First-principles data

crystal & symmetry & case & method & remark & result \\
\hline
In$_2$Ga$_4$Te$_3$Se$_3$ & Cm & - & MACE-MPA-0+D3(BJ) (machine-learned potential) & - & wavenumber of the lowest-lying optical phonon at the Brillouin zone centre (negative if imaginary) 39.02 1/cm \\
VTiTaC3 & P3m1 & neutral C vacancy (next to 3 Ta and 3 Ti), 24-atom cell & DFT-PBEsol & - & density of states N(E) averaged over approximately E$_F$ ± 0.4 eV 0.399 states/eV per atom \\
Zr3GeO8 & I-42m & - & rev-vdW-DF2 & - & computed largest energy gap near the Fermi level 4.117 eV; computed energy separation between the highest filled and lowest empty states 4.117 eV \\
Ba3GeO & Pnma & (100) surface, 11.3 Å film & hybrid DFT (HSE06) & - & electron affinity (EA) 1.60 eV \\
MnAsSe & P21/c & (001) surface, 5.3 Å film & DFT-PBEsol & - & surface energy 0.66 J/m² \\
In$_5$P$_3$As$_2$ & C2/m & Se replacing P ($\mathrm{Se_{P}}$) (site 2 of 2), 1 out of 9 & DFT (r2SCAN) & - & ΔE$_{sub}$ -1.37 eV \\
Bi$_4$V$_2$O$_{11}$ & P-1 & Mo replacing vanadium ($\mathrm{Mo_{V}}$), 1 out of 4 & DFT (r2SCAN) & - & unit-cell edge length a 5.648 Å; lattice constant b 5.634 Å; unit cell dimension c 8.290 Å; ⟨d$_{NN}$⟩ (dopant site, 4-fold coordination) 1.827 Å; ΔV$_{atom}$/V$_{atom}$ 0.357 % \\
Li$_6$TaNbO$_8$ & Pm & - & DFT-PBEsol & - & G$_{VRH}$ 22.47 GPa; Young's modulus E in the Hill approximation 59.15 GPa; maximum zone-centre phonon frequency ω$_{max}$ of the modelled cell 831.5 1/cm; energy of mixing ΔE$_{mix}$ (reference states: Li$_3$NbO$_4$ and Li$_3$TaO$_4$, both in space group Pmn21) -0.001 meV per atom; VRH Poisson's ratio 0.316; polycrystalline longitudinal elastic wave velocity v$_l$ 4.495 km/s \\
In5P3Sb2 & C2 & (100) surface, 4.8 Å film & DFT-PBEsol & - & computed bandgap 0.00 eV \\
(110)-oriented Hf$_2$Zn$_2$Ga surface & Cmmm & 4.0 Å thin film & DFT-PBEsol & - & computed bandgap 0.00 eV \\
Cs$_2$HfBr$_5$I & I4mm & - & DFT-PBEsol & - & hole eff. mass (directional harmonic avg.) 0.827 m_e; G$_{VRH}$ 6.06 GPa; Young's modulus E in the Hill approximation 15.32 GPa; elastic stiffness c11 19.61 GPa; elastic stiffness c12 4.92 GPa; elastic stiffness c13 7.98 GPa \\
(11-20)-oriented KLiRhF$_6$ surface & P312 & 7.8 Å thin film & HISS & - & computed bandgap 1.69 eV \\
CaSc$_2$Pt$_3$ & P4/mmm & - & hybrid DFT (HSE06) & - & density of states N(E) averaged over approximately E$_F$ ± 0.4 eV 0.429 states/eV per atom \\
(010)-oriented CoPt$_5$ surface & Cmmm & 11.6 Å thin film & HSE03 & - & density of states N(E) averaged over approximately E$_F$ ± 0.2 eV 0.692 states/eV per atom; degree of spin polarisation around E$_F$ -0.73 %; largest local spin magnetic moment μ$_{spin}$ 2.553 μB \\
Ga2AlB2As5 & Cm & - & hybrid DFT (HSE06) & - & computed largest energy gap near the Fermi level 1.151 eV; computed energy separation between the highest filled and lowest empty states 1.151 eV \\
NbTi$_2$Si$_2$C$_5$ & P3m1 & - & DFT (r2SCAN) & - & unit-cell edge length a 3.240 Å; unit cell dimension c 13.46 Å \\
Ta$_2$WMo & Fm-3m & - & optB88-vdW & - & density of states N(E) averaged over approximately E$_F$ ± 0.4 eV 0.733 states/eV per atom \\
(110)-oriented Mn$_4$CoAl$_5$ surface & P4/mmm & 5.8 Å thin film & hybrid DFT (HSE06) & - & computed bandgap 0.00 eV \\
ZrNiInSe$_3$ & Cmcm & neutral Ni antisite on the Zr site ($\mathrm{Ni_{Zr}}$), 36-atom supercell, referenced to the pure elements & hybrid DFT (HSE06) & doubtful: it includes the strain energy of another functional's geometry & formation energy 4.74 eV \\
HfTaV$_2$S$_8$ & P2/m & 2D form, 1 layer thick & rev-vdW-DF2 & - & density of states N(E) averaged over approximately E$_F$ ± 0.2 eV 0.516 states/eV per atom; degree of spin polarisation around E$_F$ 45.51 %; largest local spin magnetic moment μ$_{spin}$ 1.109 μB \\
(100)-oriented Pd$_4$AuIn surface & C2/m & 16.8 Å thin film & DFT-PBEsol & - & computed bandgap 0.00 eV \\
(110)-oriented YAlSi surface & I4$_1$md & 5.7 Å thin film & SOGGA & - & density of states N(E) averaged over approximately E$_F$ ± 0.2 eV 0.516 states/eV per atom \\
(11-20)-oriented WCo surface & R-3m & 5.4 Å thin film & DFT (r2SCAN) & - & density of states N(E) averaged over approximately E$_F$ ± 0.2 eV 0.980 states/eV per atom; degree of spin polarisation around E$_F$ -43.95 %; largest local spin magnetic moment μ$_{spin}$ 1.629 μB \\
(100)-oriented PdAg$_2$F$_5$ surface & C2/c & 10.0 Å thin film & SevenNet-l3i5+D3(BJ) (machine-learned potential) & - & surface energy 0.28 J/m² \\
(100)-oriented melilite-type Ba$_2$CuGe$_2$O$_7$ surface & - & 8.5 Å thin film & SOGGA & - & net spin moment 0.08 μ_B/atom \\
(100)-oriented CaPd$_4$Bi$_2$ surface & P4$_2$/mnm & 12.0 Å thin film & DFT (r2SCAN) & - & E$_{vac}$ − E$_F$ 3.60 eV \\
(010)-oriented CdZn$_4$S$_5$ surface & Imm2 & 9.6 Å thin film & PET-OMAD-S (machine-learned potential) & - & surface energy 0.49 J/m² \\
MoCo$_2$ & P6$_3$/mmc & - & DFT-PBEsol & - & density of states N(E) averaged over approximately E$_F$ ± 0.4 eV 1.526 states/eV per atom; G$_{VRH}$ 138.9 GPa; Young's modulus E in the Hill approximation 361.0 GPa; elastic stiffness c11 521.0 GPa; elastic stiffness c12 199.8 GPa; elastic stiffness c13 180.1 GPa \\
Co$_4$NiCu$_3$ & R-3m & - & PBEsol+DMFT & - & largest paramagnetic-state d-shell local moment at long times 0.993 μB; maximum equal-time d-shell moment 1.652 μB \\
Tl2CrF6 & P-3m1 & (10-11) surface, 10.4 Å film & hybrid DFT (HSE06) & - & computed bandgap 2.19 eV \\
(100)-oriented Pt$_4$Cu$_5$ surface & I4/mmm & 7.9 Å thin film & DFT-PBEsol & doubtful & density of states N(E) averaged over approximately E$_F$ ± 0.2 eV 0.786 states/eV per atom \\
(110)-oriented BeCN$_2$ surface & I-42d & 8.1 Å thin film & DFT (LDA) & - & E$_{vac}$ − E$_{VBM}$ 6.62 eV \\